DFT results

Crystal & Space group & System & Functional & Density of states within about 0.4 eV of the Fermi level [states/eV per atom] \\
\hline
Mg4La5Ag & P4/mmm & Li substituting for Ag, 1 in 4 & PBEsol & 1.030 \\